Simulation summary

| Formula | Symmetry | Method | Remark | Density of states within about 0.2 eV of the Fermi level [states/eV per atom] |
|---|---|---|---|---|
| orthorhombic Ba1 Pd2 Zn1 | Pmmn | HSE06 | doubtful | 0.298 |
| cubic Ga1 I6 W1 | F-43m | HSE06 | - | 0.842 |